Relaxed structures from a DFT study of Nb on Si's site at the C core of the Frank partial of vacancy type in SiC (P63mc)

They can include metastable forms and reference structures, such as a clean host or a free molecule. Learned potentials proposed many of the starting structures, and made any amorphous part.

The defect in the dipole's cell (C360NbSi359, net moment 1 μB), relaxed in r2SCAN:
720
Lattice="15.9459 -19.0004 0.0069 16.0182 19.0004 0.1043 0 0 12.3107" pbc="T T T"
Si 21.264 -10.889 0.045
Si 19.474 -8.436 0.049
C 14.196 -6.483 0.047
C 21.252 -9 0.052
C 19.482 -6.548 0.071
Si 15.984 -5.926 0.067
Si 21.237 -5.868 0.074
C 16.034 -4.054 0.103
C 21.257 -4.002 0.094
C 10.693 -3.632 0.058
Si 17.801 -3.436 0.109
Si 12.608 -3.33 0.099
C 17.888 -1.564 0.15
C 9.004 2.824 0.129
Si 21.252 3.992 0.147
C 10.691 5.587 0.12
Si 7.117 5.738 0.07
C 16.012 5.928 0.125
C 21.278 5.853 0.107
Si 12.458 6.366 0.121
Si 17.771 6.57 0.116
C 7.126 7.647 0.066
C 12.468 8.246 0.098
C 17.768 8.463 0.091
Si 10.659 8.674 0.089
Si 15.99 9.076 0.092
C 10.662 10.557 0.066
C 12.883 -1.527 0.178
Nb 10.871 -1.185 0.174
Si 16.148 -0.936 0.16
Si 21.366 -0.914 0.151
C 16.136 0.929 0.194
Si 14.4 1.549 0.208
Si 19.546 1.551 0.223
C 14.299 3.407 0.165
C 19.497 3.422 0.157
Si 10.745 3.721 0.16
Si 16.036 4.055 0.154
C 11.081 0.875 0.305
C 21.282 0.916 0.305
Si 9.245 0.972 0.44
Si 6.329 0.238 1.232
C 4.472 -0.358 1.345
C 25.259 0.462 1.344
C 7.958 -3.326 1.407
C 2.615 -2.903 1.444
Si 4.441 -2.307 1.42
Si 0.781 0.324 1.424
C 16.778 -16.752 1.469
C 18.615 -14.2 1.521
C 13.232 -14.034 1.499
Si 15.03 -13.485 1.512
Si 20.404 -13.52 1.549
C 15.04 -11.566 1.542
C 9.73 -11.091 1.516
Si 13.284 -10.816 1.535
C 7.943 -8.378 1.498
Si 11.512 -8.131 1.533
C 11.517 -6.241 1.547
C 6.152 -5.679 1.476
Si 7.955 -5.223 1.461
Si 24.233 -1.105 1.538
C 30.887 -0.306 1.536
Si 27.184 0.533 1.477
C 6.342 2.285 1.482
Si 2.66 2.877 1.47
C 20.399 -11.59 1.575
Si 18.607 -10.997 1.562
C 18.598 -9.097 1.581
C 13.263 -8.921 1.553
C 23.924 -8.753 1.601
Si 16.83 -8.455 1.576
Si 22.119 -8.31 1.596
C 16.845 -6.566 1.602
C 22.119 -6.441 1.61
Si 18.612 -5.937 1.613
Si 13.343 -5.829 1.591
Si 23.866 -5.715 1.6
C 18.651 -4.064 1.642
C 13.409 -3.983 1.644
C 23.846 -3.894 1.597
Si 20.402 -3.405 1.642
Si 25.499 -2.979 1.592
C 29.106 -2.935 1.566
C 27.365 2.524 1.561
Si 29.186 3.029 1.574
Si 8.043 3.292 1.636
Si 23.88 3.804 1.577
C 8.031 5.206 1.618
C 23.934 5.651 1.588
Si 25.755 6.009 1.6
Si 9.779 6.087 1.647
Si 20.416 6.51 1.644
C 9.797 7.973 1.629
Si 7.982 8.367 1.607
C 15.123 8.42 1.635
C 20.416 8.391 1.622
Si 23.994 8.73 1.607
Si 13.328 8.937 1.632
Si 18.653 9.077 1.626
C 13.317 10.837 1.608
C 18.637 10.975 1.607
Si 11.509 11.293 1.602
Si 22.195 11.415 1.601
Si 16.853 11.632 1.604
C 11.494 13.209 1.589
C 16.834 13.554 1.583
Si 13.213 14.085 1.58
Si 18.629 14.172 1.576
Si 14.966 16.754 1.554
Si 15.196 -3.41 1.654
Si 9.76 -2.993 1.681
C 15.318 -1.55 1.716
C 20.501 -1.545 1.684
Si 13.594 -0.903 1.736
Si 18.743 -0.937 1.695
Si 16.967 1.562 1.733
C 11.687 3.308 1.715
C 16.901 3.439 1.697
C 22.096 3.362 1.69
Si 13.414 3.983 1.7
Si 18.646 4.056 1.691
C 13.374 5.836 1.665
C 18.643 5.932 1.659
Si 15.126 6.533 1.659
C 13.587 0.933 1.764
C 18.705 0.928 1.752
Si 11.837 1.486 1.81
Si 22.172 1.516 1.882
C 9.753 -1.166 1.973
C 8.674 -0.045 2.121
C 7.214 -0.529 2.654
Si 24.48 1.278 2.83
Si 7.158 -2.498 2.907
Si 3.554 0.304 2.92
C 14.038 -16.69 3.004
Si 15.87 -16.096 3.013
C 15.911 -14.171 3.047
Si 12.381 -13.292 3.043
Si 8.844 -7.841 3.039
C 8.828 -5.94 3.017
Si 5.303 -4.946 3.007
C 5.328 -3.004 2.971
C 1.708 -0.325 2.955
C 28.057 -0.269 3.039
C 3.581 2.237 3.001
Si 5.4 2.908 3.03
Si 17.711 -13.556 3.063
C 17.716 -11.636 3.094
C 12.383 -11.378 3.069
Si 15.942 -10.967 3.086
Si 21.264 -10.889 3.122
Si 10.637 -10.56 3.057
C 15.935 -9.072 3.107
C 21.252 -9 3.13
C 10.6 -8.666 3.066
Si 14.178 -8.362 3.1
Si 19.474 -8.436 3.126
Si 24.797 -8.046 3.141
C 14.198 -6.485 3.127
C 19.482 -6.548 3.149
C 24.799 -6.174 3.138
Si 15.985 -5.928 3.145
Si 10.657 -5.562 3.092
Si 26.52 -5.272 3.134
Si 22.995 -3.318 3.136
C 26.493 -3.342 3.127
Si 28.155 -2.335 3.099
C 23.162 -1.422 3.11
Si 29.956 0.357 3.072
C 24.7 3.096 3.094
Si 26.544 3.329 3.11
C 5.381 4.87 3.082
C 26.601 5.253 3.134
Si 7.118 5.74 3.145
Si 23.076 6.334 3.138
C 7.127 7.648 3.143
C 23.077 8.209 3.144
C 10.662 10.558 3.143
C 21.3 10.848 3.144
C 15.971 10.98 3.147
Si 14.171 11.549 3.143
Si 19.533 11.587 3.141
C 14.143 13.492 3.123
C 19.52 13.506 3.12
Si 15.922 14.187 3.118
C 15.895 16.116 3.096
Si 17.717 16.75 3.085
Si 21.237 -5.868 3.152
C 16.039 -4.059 3.184
C 21.257 -4.002 3.172
C 10.709 -3.699 3.155
Si 17.803 -3.437 3.19
Si 12.548 -3.326 3.176
C 17.894 -1.565 3.234
Si 16.159 -0.932 3.248
Si 21.367 -0.914 3.229
C 8.991 2.879 3.211
C 14.303 3.413 3.245
C 19.497 3.423 3.235
Si 10.739 3.746 3.236
Si 21.252 3.993 3.225
Si 16.039 4.058 3.233
C 10.691 5.603 3.197
C 16.013 5.93 3.203
C 21.278 5.854 3.184
Si 12.459 6.372 3.198
Si 17.772 6.572 3.194
C 12.468 8.25 3.176
C 17.768 8.464 3.169
Si 10.659 8.675 3.165
Si 21.32 8.958 3.156
Si 15.99 9.077 3.169
C 12.682 -1.501 3.253
Si 10.96 -0.866 3.34
C 16.139 0.933 3.276
Si 14.403 1.556 3.29
Si 19.547 1.552 3.301
C 11.034 0.92 3.377
C 21.283 0.916 3.383
Si 9.215 1.049 3.508
Si 6.327 0.234 4.314
C 4.474 -0.357 4.431
C 25.26 0.462 4.421
C 16.778 -16.752 4.547
Si 7.965 -5.215 4.539
C 7.992 -3.308 4.484
C 2.616 -2.902 4.523
Si 4.442 -2.305 4.498
Si 0.781 0.324 4.503
Si 2.66 2.878 4.548
C 18.615 -14.2 4.598
C 13.232 -14.034 4.577
Si 15.03 -13.486 4.59
Si 20.405 -13.519 4.628
C 15.04 -11.567 4.619
C 9.731 -11.091 4.593
Si 18.607 -10.997 4.64
Si 13.285 -10.818 4.612
C 13.265 -8.926 4.63
C 7.943 -8.381 4.577
Si 11.513 -8.14 4.613
C 11.519 -6.258 4.629
C 6.16 -5.67 4.553
C 29.106 -2.935 4.643
Si 24.234 -1.105 4.616
C 30.886 -0.306 4.614
Si 27.185 0.533 4.555
C 6.343 2.287 4.562
C 27.365 2.524 4.639
Si 14.965 16.755 4.632
C 20.4 -11.59 4.653
C 18.598 -9.097 4.658
C 23.924 -8.752 4.679
Si 16.83 -8.456 4.654
Si 22.118 -8.309 4.674
C 16.846 -6.568 4.68
C 22.119 -6.441 4.688
Si 18.613 -5.938 4.691
Si 13.34 -5.826 4.666
Si 23.866 -5.714 4.678
C 18.653 -4.065 4.721
C 13.401 -3.976 4.71
C 23.847 -3.894 4.675
Si 15.187 -3.415 4.725
Si 20.403 -3.406 4.72
Si 9.812 -2.999 4.693
Si 25.499 -2.98 4.669
Si 29.186 3.029 4.652
Si 8.035 3.313 4.719
Si 23.88 3.804 4.654
C 8.026 5.22 4.702
C 23.934 5.651 4.665
C 13.374 5.842 4.743
C 18.644 5.933 4.736
Si 25.755 6.009 4.677
Si 9.777 6.094 4.727
Si 15.127 6.536 4.737
Si 20.417 6.511 4.721
C 9.796 7.977 4.708
Si 7.981 8.369 4.685
C 15.123 8.422 4.713
C 20.417 8.393 4.699
Si 23.994 8.729 4.684
Si 13.328 8.938 4.71
Si 18.654 9.078 4.703
C 13.317 10.838 4.686
C 18.638 10.976 4.684
Si 11.508 11.294 4.68
Si 22.199 11.419 4.679
Si 16.854 11.632 4.682
C 11.493 13.21 4.667
C 16.835 13.555 4.661
Si 13.213 14.085 4.658
Si 18.631 14.174 4.654
C 15.283 -1.551 4.773
C 20.503 -1.545 4.763
Si 13.554 -0.911 4.795
Si 18.746 -0.936 4.774
C 13.574 0.93 4.832
C 18.707 0.929 4.831
Si 16.97 1.565 4.811
C 11.685 3.324 4.786
C 16.903 3.441 4.775
C 22.096 3.362 4.768
Si 13.416 3.991 4.777
Si 18.647 4.057 4.77
C 9.948 -1.174 4.907
Si 11.834 1.512 4.884
Si 22.173 1.517 4.96
C 8.763 -0.066 5.141
C 7.273 -0.55 5.699
Si 24.481 1.277 5.907
C 5.337 -3.001 6.046
Si 7.171 -2.502 5.979
C 1.709 -0.324 6.034
Si 3.555 0.305 6
C 14.038 -16.69 6.081
Si 15.87 -16.096 6.091
C 15.911 -14.171 6.124
Si 17.711 -13.556 6.141
Si 12.381 -13.293 6.12
C 12.383 -11.379 6.147
Si 10.637 -10.563 6.136
C 10.599 -8.671 6.145
Si 8.845 -7.843 6.116
C 8.83 -5.944 6.095
Si 5.307 -4.944 6.085
C 28.056 -0.269 6.117
Si 29.956 0.357 6.15
C 3.581 2.237 6.08
Si 5.4 2.909 6.109
C 17.716 -11.636 6.171
Si 15.942 -10.968 6.164
Si 21.263 -10.887 6.201
C 15.935 -9.072 6.185
C 21.252 -8.999 6.208
Si 14.178 -8.363 6.176
Si 19.474 -8.436 6.204
Si 24.797 -8.046 6.219
C 14.197 -6.484 6.202
C 19.483 -6.549 6.226
C 24.799 -6.174 6.216
Si 15.984 -5.928 6.221
Si 21.238 -5.868 6.23
Si 10.66 -5.567 6.168
Si 26.52 -5.273 6.212
C 21.259 -4.002 6.25
C 10.711 -3.706 6.216
Si 22.996 -3.319 6.213
C 26.493 -3.342 6.205
Si 28.155 -2.335 6.177
C 23.164 -1.422 6.187
C 24.7 3.096 6.171
Si 26.544 3.329 6.188
C 5.38 4.871 6.161
C 26.601 5.252 6.212
Si 7.115 5.746 6.227
Si 23.076 6.334 6.216
C 7.125 7.652 6.223
C 23.077 8.209 6.222
C 17.768 8.464 6.247
Si 10.659 8.677 6.244
Si 21.32 8.959 6.233
Si 15.99 9.077 6.247
C 10.661 10.559 6.222
C 21.301 10.85 6.22
C 15.971 10.98 6.225
Si 14.171 11.55 6.221
Si 19.535 11.588 6.219
C 14.143 13.492 6.2
C 19.523 13.508 6.197
Si 15.923 14.187 6.196
C 15.895 16.117 6.173
Si 17.718 16.751 6.162
C 16.035 -4.058 6.258
Si 17.8 -3.437 6.264
Si 12.551 -3.331 6.254
C 17.882 -1.564 6.304
C 12.697 -1.506 6.336
Si 16.141 -0.933 6.313
Si 21.37 -0.914 6.306
C 16.134 0.932 6.348
C 8.991 2.866 6.281
C 14.3 3.411 6.319
C 19.499 3.424 6.312
Si 10.738 3.744 6.313
Si 21.253 3.993 6.302
Si 16.038 4.058 6.309
C 10.69 5.602 6.275
C 16.013 5.931 6.28
C 21.278 5.854 6.262
Si 12.459 6.373 6.277
Si 17.772 6.572 6.271
C 12.468 8.251 6.254
Si 10.989 -0.856 6.381
C 11.052 0.931 6.449
Si 14.397 1.552 6.361
Si 19.55 1.553 6.378
C 21.285 0.917 6.46
Si 9.229 1.028 6.563
Si 6.353 0.232 7.385
C 4.487 -0.356 7.503
C 25.259 0.462 7.499
C 16.778 -16.752 7.625
C 6.16 -5.672 7.631
Si 7.965 -5.22 7.616
C 7.993 -3.313 7.561
C 2.619 -2.901 7.598
Si 4.447 -2.305 7.573
Si 0.781 0.325 7.581
Si 27.184 0.533 7.633
C 6.347 2.285 7.639
Si 2.66 2.878 7.626
C 18.615 -14.2 7.677
C 13.232 -14.034 7.655
Si 15.03 -13.486 7.668
Si 20.404 -13.52 7.706
C 15.041 -11.567 7.697
C 20.4 -11.59 7.731
C 9.731 -11.092 7.672
Si 18.607 -10.997 7.718
Si 13.285 -10.819 7.69
C 18.598 -9.097 7.736
C 13.265 -8.927 7.708
Si 16.83 -8.456 7.731
C 7.943 -8.382 7.655
Si 11.513 -8.143 7.691
C 11.52 -6.262 7.707
Si 13.34 -5.829 7.743
Si 9.813 -3.004 7.741
Si 25.499 -2.98 7.747
C 29.106 -2.935 7.721
Si 24.234 -1.104 7.694
C 30.886 -0.305 7.692
C 27.365 2.524 7.717
Si 29.186 3.029 7.729
Si 23.88 3.804 7.732
C 23.934 5.651 7.743
C 11.493 13.21 7.745
C 16.836 13.555 7.738
Si 13.213 14.086 7.736
Si 18.632 14.174 7.731
Si 14.965 16.755 7.709
C 23.924 -8.752 7.758
Si 22.118 -8.309 7.752
C 16.846 -6.568 7.757
C 22.119 -6.441 7.766
Si 18.613 -5.938 7.768
Si 23.866 -5.715 7.756
C 18.653 -4.065 7.795
C 13.4 -3.98 7.789
C 23.847 -3.894 7.753
Si 15.188 -3.417 7.801
Si 20.403 -3.406 7.796
C 15.287 -1.553 7.849
C 20.503 -1.545 7.836
Si 18.746 -0.936 7.844
Si 8.038 3.305 7.793
C 22.096 3.362 7.846
Si 18.647 4.057 7.846
C 8.028 5.215 7.779
C 13.374 5.841 7.82
C 18.644 5.933 7.814
Si 25.755 6.009 7.756
Si 9.778 6.091 7.807
Si 15.127 6.536 7.815
Si 20.417 6.51 7.798
C 9.797 7.976 7.787
Si 7.981 8.369 7.765
C 15.123 8.422 7.791
C 20.417 8.392 7.776
Si 23.994 8.728 7.762
Si 13.328 8.938 7.788
Si 18.654 9.078 7.78
C 13.317 10.838 7.764
C 18.638 10.976 7.761
Si 11.508 11.294 7.758
Si 22.199 11.418 7.757
Si 16.854 11.633 7.759
C 9.947 -1.174 7.905
Si 13.56 -0.913 7.872
C 13.578 0.928 7.91
C 18.706 0.929 7.905
Si 16.97 1.565 7.884
C 11.686 3.323 7.865
C 16.902 3.44 7.851
Si 13.416 3.99 7.854
Si 11.84 1.511 7.962
Si 22.173 1.517 8.038
C 8.767 -0.067 8.204
C 7.281 -0.561 8.773
Si 24.48 1.278 8.985
C 5.333 -3.004 9.121
Si 7.166 -2.513 9.054
C 1.711 -0.324 9.109
Si 3.559 0.305 9.073
C 14.038 -16.69 9.159
Si 15.87 -16.096 9.169
C 15.911 -14.171 9.202
Si 17.71 -13.555 9.218
Si 12.381 -13.293 9.198
C 17.715 -11.636 9.249
C 12.383 -11.378 9.225
Si 15.942 -10.967 9.242
Si 10.637 -10.562 9.215
C 10.6 -8.669 9.225
Si 8.844 -7.846 9.194
C 8.828 -5.948 9.173
Si 10.657 -5.572 9.241
Si 5.304 -4.949 9.162
C 28.056 -0.269 9.194
Si 29.955 0.357 9.227
C 3.583 2.237 9.157
Si 5.402 2.906 9.186
C 24.7 3.096 9.249
C 5.381 4.868 9.239
Si 17.719 16.751 9.239
Si 21.264 -10.889 9.279
C 15.935 -9.072 9.263
C 21.252 -9 9.285
Si 14.178 -8.363 9.254
Si 19.474 -8.436 9.282
Si 24.798 -8.046 9.297
C 14.198 -6.486 9.278
C 19.482 -6.548 9.304
C 24.799 -6.174 9.294
Si 15.986 -5.929 9.298
Si 21.238 -5.868 9.307
Si 26.52 -5.272 9.29
C 16.039 -4.06 9.332
C 21.257 -4.002 9.327
C 10.707 -3.708 9.276
Si 17.804 -3.437 9.339
Si 12.549 -3.332 9.33
Si 22.995 -3.319 9.291
C 26.493 -3.342 9.283
Si 28.155 -2.335 9.255
C 23.161 -1.422 9.265
Si 26.544 3.329 9.266
C 26.601 5.252 9.29
Si 7.118 5.738 9.306
C 21.278 5.854 9.339
Si 23.076 6.334 9.294
Si 17.772 6.571 9.349
C 7.127 7.647 9.302
C 12.468 8.249 9.332
C 23.077 8.209 9.301
C 17.768 8.463 9.324
Si 10.659 8.675 9.323
Si 21.32 8.957 9.31
Si 15.99 9.076 9.325
C 10.662 10.557 9.3
C 21.3 10.846 9.297
C 15.971 10.98 9.302
Si 14.171 11.549 9.298
Si 19.533 11.586 9.296
C 14.143 13.492 9.278
C 19.521 13.506 9.274
Si 15.923 14.187 9.273
C 15.896 16.117 9.25
C 17.895 -1.565 9.375
C 12.69 -1.509 9.413
Si 10.972 -0.869 9.401
Si 16.161 -0.932 9.38
Si 21.366 -0.914 9.383
C 16.14 0.933 9.421
Si 14.403 1.553 9.437
C 8.994 2.861 9.356
C 14.302 3.41 9.395
C 19.497 3.423 9.39
Si 10.741 3.738 9.394
Si 21.252 3.992 9.38
Si 16.038 4.057 9.387
C 10.691 5.597 9.354
C 16.013 5.93 9.357
Si 12.459 6.37 9.355
C 11.055 0.912 9.524
C 21.283 0.916 9.538
Si 19.546 1.552 9.455
Si 9.238 1.027 9.633
Si 6.345 0.231 10.465
C 7.954 -3.347 10.636
Si 4.444 -2.308 10.649
C 4.483 -0.359 10.579
C 25.259 0.462 10.577
C 16.778 -16.752 10.702
C 13.231 -14.034 10.732
Si 15.03 -13.485 10.745
C 7.943 -8.379 10.735
C 6.148 -5.685 10.71
Si 7.95 -5.239 10.694
C 2.617 -2.902 10.676
Si 0.781 0.324 10.657
Si 27.184 0.533 10.71
C 6.347 2.28 10.718
Si 2.66 2.878 10.703
C 18.615 -14.2 10.754
Si 20.404 -13.52 10.783
C 15.04 -11.566 10.775
C 20.399 -11.59 10.808
C 9.73 -11.092 10.75
Si 18.606 -10.997 10.795
Si 13.285 -10.817 10.768
C 18.598 -9.097 10.814
C 13.264 -8.923 10.786
C 23.925 -8.754 10.835
Si 16.83 -8.455 10.809
Si 22.119 -8.31 10.829
Si 11.512 -8.135 10.771
C 16.845 -6.566 10.835
C 22.119 -6.441 10.843
C 11.517 -6.247 10.788
Si 18.612 -5.937 10.846
Si 13.342 -5.831 10.818
Si 23.866 -5.714 10.834
C 23.846 -3.893 10.83
Si 9.766 -3.033 10.763
Si 25.499 -2.979 10.825
C 29.106 -2.935 10.799
C 9.761 -1.199 10.789
Si 24.233 -1.104 10.771
C 30.886 -0.306 10.769
C 27.364 2.524 10.794
Si 29.186 3.029 10.807
Si 23.88 3.804 10.81
C 23.934 5.651 10.821
Si 25.755 6.009 10.833
Si 7.982 8.367 10.842
Si 23.993 8.729 10.842
C 13.317 10.837 10.842
C 18.638 10.975 10.839
Si 11.509 11.293 10.836
Si 22.193 11.411 10.835
Si 16.854 11.632 10.837
C 11.494 13.209 10.822
C 16.834 13.554 10.815
Si 13.213 14.085 10.814
Si 18.63 14.173 10.808
Si 14.966 16.754 10.786
C 18.651 -4.064 10.874
C 13.407 -3.984 10.857
Si 15.197 -3.412 10.874
Si 20.402 -3.405 10.874
C 15.321 -1.552 10.906
C 20.501 -1.545 10.916
Si 13.601 -0.909 10.93
Si 18.743 -0.937 10.925
Si 8.044 3.289 10.876
C 11.686 3.299 10.941
C 16.901 3.438 10.929
C 22.095 3.362 10.923
Si 13.413 3.98 10.931
Si 18.645 4.056 10.924
C 8.031 5.203 10.859
C 13.373 5.834 10.898
C 18.643 5.932 10.892
Si 9.779 6.086 10.886
Si 15.126 6.532 10.893
Si 20.416 6.509 10.876
C 9.797 7.972 10.865
C 15.122 8.419 10.868
C 20.417 8.391 10.854
Si 13.328 8.936 10.866
Si 18.654 9.077 10.858
C 13.591 0.927 10.982
C 18.705 0.928 10.984
Si 16.967 1.562 10.964
Si 11.841 1.474 11.053
Si 22.172 1.516 11.116
C 8.745 -0.104 11.302
C 7.254 -0.571 11.861
Si 7.152 -2.526 12.136
Si 24.48 1.277 12.063
C 14.038 -16.69 12.237
Si 15.87 -16.096 12.246
Si 5.298 -4.953 12.241
C 5.324 -3.01 12.201
C 1.708 -0.325 12.185
Si 3.554 0.305 12.15
C 3.581 2.237 12.233
C 15.911 -14.17 12.28
Si 17.711 -13.555 12.296
Si 12.381 -13.292 12.276
C 17.715 -11.636 12.327
C 12.383 -11.377 12.302
Si 15.941 -10.967 12.319
Si 10.637 -10.561 12.292
C 15.935 -9.071 12.34
C 10.6 -8.668 12.301
Si 14.179 -8.361 12.332
Si 8.85 -7.838 12.273
C 8.834 -5.931 12.251
Si 10.658 -5.526 12.322
Si 28.155 -2.335 12.333
C 23.161 -1.422 12.343
C 28.056 -0.269 12.272
Si 29.956 0.357 12.305
Si 5.4 2.908 12.263
C 24.7 3.096 12.327
Si 26.544 3.329 12.344
C 5.38 4.869 12.314
C 15.896 16.116 12.328
Si 17.718 16.75 12.317
Si 24.798 -8.046 12.374
C 24.799 -6.175 12.371
Si 26.52 -5.273 12.367
Si 22.994 -3.318 12.369
C 26.493 -3.342 12.361
C 26.601 5.253 12.368
Si 23.075 6.333 12.372
C 23.076 8.208 12.378
Si 21.319 8.956 12.389
C 21.298 10.844 12.377
C 15.971 10.979 12.38
Si 14.171 11.549 12.376
Si 19.532 11.585 12.374
C 14.143 13.491 12.356
C 19.517 13.504 12.353
Si 15.922 14.187 12.351
